We ran LDA on r2SCAN+rVV10 geometries on the 180° domain wall on (11-20) in R3c LiNb0.864Ta0.136O3 (the Y wall, one random arrangement of 220 sites) (remark: not checked against measurements) and found that its domain wall formation energy per unit area is 109 mJ/m² and its mean areal energy barrier for flat-wall motion over one step is 27 mJ/m².
We ran r2SCAN+rVV10 on P42/nmc tetragonal Hf0.5Zr0.5O2 containing 12.5% scandium and 12.5% niobium on the metal sites (zero pressure, one Hf12Zr12Sc4Nb4O64 SQS) and found that its Q_Bader(Sc), mean is 2.14 e, its Q_Bader(Hf), mean is 2.74 e, its Q_Bader(Zr), mean is 2.70 e, its Q_Bader(Nb), mean is 2.85 e and its Q_Bader(O), mean is -1.33 e.
We ran PBE0-D3(BJ)//ωB97X-D3(BJ) on the gas-phase dissociative electron attachment e⁻ + InMe(OSiH3) → InMe⁻ + SiH3O (remark: not checked against measurements) and found that its thermodynamic threshold energy at 0 K is 2.47 eV.
We ran PBEsol on HSE06 geometries on the gold–hydrogen complex (Au_{Si}–H_{i}) in diamond cubic silicon (Fd-3m) (charge -1, spin 1/2, about C1 symmetry, nucleus: Si with 4 Si at 2.36 to 2.37 Å, 5.95 Å from the atom with the most spin) (remark: the isotropic part lacks core polarization) and found that its ²⁹Si Fermi contact term is -14.4 MHz and its anisotropic HF interaction constant b for ²⁹Si (defined by A∥ = a + 2b) is -3.62 MHz.